Br5Cl4Cs3Mg3 (P-1) / SevenNet-0 (machine-learned potential) / energy of formation: -1.88 eV/atom
Mn4Se3Te (Amm2), freestanding sheet, 1 layer / PBE+D3(BJ) / energy of formation: -0.16 eV/atom
HfO4W (Pc) / DFT (PBE) (remark: doubtful: it includes the strain energy of another functional's geometry) / energy of formation: -2.46 eV/atom
Pd3Pt2RuSi3 (Amm2) / DFT (PBEsol) / energy of formation: -0.65 eV/atom
IOY (P4/nmm), freestanding sheet, 1 layer / vdW-DF-C09 / energy of formation: -3.11 eV/atom
AsNb2P3Ta2 (C2) / optB86b-vdW (remark: doubtful: it includes the strain energy of another functional's geometry) / energy of formation: -0.89 eV/atom
Cd3Sc (P6_3/mmc) / DFT (PBE) / energy of formation: -0.23 eV/atom
InGa4Sb5 (R3m) / RPBE (remark: doubtful: it includes the strain energy of another functional's geometry) / energy of formation: -0.14 eV/atom
Al4O10SiSn (Amm2) / DFT (PBEsol) / energy of formation: -2.70 eV/atom
Ba4CoCuHg2O8 (I4/mmm) / WC (remark: doubtful: it includes the strain energy of another functional's geometry) / energy of formation: -1.80 eV/atom
GeO4Si (P2_1/c) / DFT (PBE) / energy of formation: -2.08 eV/atom
MoSi8W3 (Cmmm) / DFT (PBEsol) / energy of formation: -0.49 eV/atom
F8PbSn3 (Pm-3m) / DFT (PBEsol) / energy of formation: -2.24 eV/atom
Mg3Sc (Imm2) / DFT (PBEsol) / energy of formation: 0.02 eV/atom
Hf3S3Se2Te (C2/m) / PBE+D3(BJ) / energy of formation: -1.41 eV/atom
Al2InGaO6 (R3) / SevenNet-0 (machine-learned potential) / energy of formation: -2.34 eV/atom